compound  system  theory  remark  percentage of sites whose stable charge state is +1 [%]  percentage of sites whose stable charge state is -1 [%]
single H trapped at an O vacancy in amorphous Ga–Zn–O with an Ga:Zn cation ratio of 1:1  no. of sampled sites that can trap electrons: 24, Fermi level position: CBM  r2SCAN  a learned potential made the glass; not checked against measurements  96  4